Computed values

Calculations on monoclinic Co2MoTi3Si2Ge (Pm) with DFT-LDA (remark: doubtful: it includes the strain energy of another functional's geometry) yield a formation enthalpy of -0.77 eV per atom.
With GGA-PBEsol, we obtain for monoclinic HfY4C3N2 (Cm) a formation enthalpy of -0.90 eV per atom.
With r2SCAN+D3(BJ), we obtain for triclinic Hg6AsP3Cl4 (P1) a formation enthalpy of -0.35 eV per atom.
Calculations on CoGaGe (P4/nmm) with r²SCAN yield a formation enthalpy of -0.15 eV per atom.